{"formula": "CdHgS2", "sg": "#156", "xc": "PBE", "formation energy [eV per atom]": -0.43}